| Formula | System | Method | Shortest Re–Si bond length, q = 0 [angstrom] | off-centre displacement of the Re atom at charge 0 [angstrom] | Shortest Re–Si bond length, q = -1 [angstrom] | off-centre displacement of the Re atom at charge -1 [angstrom] |
|---|---|---|---|---|---|---|
| 4H-carborundum | rhenium dopant on a carbon site, on the 2a site with 4 Si neighbours at a mean 1.89 Å | DD-RSH-CAM | 2.18 | 1.00 | 2.16 | 1.04 |